Simulation summary

LiTaO3 (C2/c, no. 15) (-3% biaxial strain in the (100) plane) was studied in PBE0@PBE, where its calculated smallest direct gap equals 6.717 eV. In experiments on unstrained LiTaO3 (R3c), the smallest direct gap is 4.9 eV (298 K). Within HSE06@PBE, Ru2Ge3 (P-4c2, no. 116) (+0.75% biaxial strain in the (001) plane) is found to have a calculated smallest direct gap of 0.746 eV. Experiment gives unstrained Ru2Ge3 (tetragonal (high-temperature), P-4c2) a band gap of 0.34 eV (high-temperature phase, from resistivity, resistivity vs temperature). HfGeSi2O8 (I-4m2, no. 119) (+2% biaxial strain in the (110) plane, other dimensions held) was studied in HSE06@PBE, where its calculated smallest direct gap equals 2.727 eV. Si2N2O (Cmc21) (+3.6% biaxial strain in the (010) plane, other dimensions held) was studied in HSE06@PBE, where its calculated smallest direct gap equals 5.772 eV.